Formula & System & Functional & Remark & Initial-state O 1s binding-energy shift (relative to its element's mean in the defect-free film) [eV] & Initial-state O 1s binding-energy shift (relative to the same atom without the defect) [eV] \\
\hline
indium gallium oxide (amorphous, 1 In per 5 Ga) & O atom (bonded to 3 Ga; 3.51 Å from the defect) at interstitial H (charge +1; as a hydroxyl; nearest metals Ga at 2.4 Å, Ga at 2.5 Å, Ga at 2.6 Å, Ga at 3.0 Å and Ga at 3.4 Å) & r²SCAN & not checked against measurements; a learned potential made the glass; without the cell's charged background, about 0.2 eV higher per unit of positive charge; with the core hole its sign may differ & -0.38 & 0.04 \\
amorphous Ga-Zn oxide (Ga:Zn = 2:1) & O atom (of a hydroxyl; neighbours Ga at 1.87 Å (which has 4 O), Ga at 1.96 Å (3 O); H at 0.969 Å; 0.97 Å from the defect) at an O vacancy holding two H (charge +2; as one H on metal and a hydroxyl; the missing O was bonded to 2 Ga and 1 Zn; nearest metals Ga at 1.8 Å, Ga at 1.9 Å, Zn at 3.2 Å, Ga at 3.4 Å and Ga at 3.5 Å) & r²SCAN & not checked against measurements; a learned potential made the glass; without the cell's charged background, about 0.2 eV higher per unit of positive charge; with the core hole its sign may differ & 1.13 & 1.44 \\
amorphous Ga-Zn oxide (Ga:Zn = 1:1) & O atom (bonded to 3 Ga; 2.60 Å from the defect) at an O vacancy holding two H (charge +2; as one H on metal and a hydroxyl; the missing O was bonded to 2 Ga and 1 Zn; nearest metals Ga at 1.7 Å, Ga at 1.9 Å, Zn at 2.3 Å, Zn at 2.7 Å and Ga at 3.4 Å) & r²SCAN & not checked against measurements; a learned potential made the glass; without the cell's charged background, about 0.2 eV higher per unit of positive charge; with the core hole its sign may differ & 0.36 & 0.08 \\
indium zinc oxide (amorphous, 1 In per 5 Zn) & O atom (bonded to 4 Zn; 3.12 Å from the defect) at interstitial H (charge +1; as a hydroxyl; nearest metals Zn at 2.3 Å, Zn at 2.4 Å, Zn at 2.6 Å, Zn at 2.7 Å and Zn at 2.8 Å) & r²SCAN & not checked against measurements; a learned potential made the glass; includes a lasting rearrangement of the glass; without the cell's charged background, about 0.2 eV higher per unit of positive charge; with the core hole its sign may differ & -0.05 & -0.04 \\